CuCr2Te4 (space group Fd-3m, No. 227), noncollinear tetrahedral spin configuration | PBEsol | net magnetic moment 0.00 μB per atom [experiment: CuCr2Te4 (normal spinel, Fd-3m): saturation moment per atom 0.704 μB]
Li2MnCl4 (space group I-42m, No. 121), biaxially strained by +2.4% in the (001) plane | SOGGA | net magnetic moment 0.71 μB per atom
Fe2CoPd9 (space group P4/mmm, No. 123) | PBEsol | net magnetic moment 0.98 μB per atom
MnCdAl2 (space group I4/mmm, No. 139) | PBEsol+SOC (remark: not the ground state) | net magnetic moment 0.30 μB per atom
BaCuCrAs2 (space group I-4m2, No. 119), uud state | WC | net magnetic moment 0.15 μB per atom
Hf3VTe8 (space group R-3m, No. 166) | rev-vdW-DF2+SOC (remark: doubtful) | net magnetic moment 0.00 μB per atom
Ba2MnNiAs2N (space group P1, No. 1), 120° spin spiral | PBEsol | net magnetic moment 0.00 μB per atom
Ba2CuFeO3S (space group P4/nmm, No. 129), lattice parameters set to Sr2CuFeO3S values | HSE06 | net magnetic moment 0.62 μB per atom